With DD-PBE0 on HSE06 geometries, we obtain for Sb on Al's site in alpha-Al2O3 [R-3c] (charge -1, spin 1/2, about C3 symmetry, nucleus: Al with 6 O at 1.90 to 1.94 Å, 3.13 Å from the atom with the most spin) an e²qQ/h of ²⁷Al of 1.92 MHz and a ∫(ρ↑ − ρ↓) dV over the atom's Voronoi cell of 0.000 electrons. With PBEsol on HSE06 geometries, we obtain for the O_i defect in wurtzite aluminum nitride [P63mc] (charge -1, spin 1/2, about Cs symmetry, nucleus: Al with 4 N at 1.84 to 1.89 Å, 3.68 Å from the atom with the most spin, mean of 2 alike) (remark: this charge is never the stable one) an e²qQ/h of ²⁷Al of -2.43 MHz and a ∫(ρ↑ − ρ↓) dV over the atom's Voronoi cell of 0.008 electrons.